Formula, Symmetry, Case, Theory, Remark, "Initial-state shift in Zr 3d core-electron binding energy (ΔCEBE) from its perfect-crystal value, for a single atom 3.2 Å from the defect center [eV]", "Initial-state shift in Zr 3d core-electron binding energy (ΔCEBE) from its perfect-crystal value, for a single atom 4.4 Å from the defect center [eV]", "Initial-state shift in Zr 3d core-electron binding energy (ΔCEBE) from its perfect-crystal value, for a single atom 5.2 Å from the defect center [eV]"
monoclinic ZrO2, P21/c, "Hf on Zr's site next to Ta on Zr's site, charge +1", r2SCAN, "such values missed their lab check, which had only other elements", 0.23, 0.12, 0.25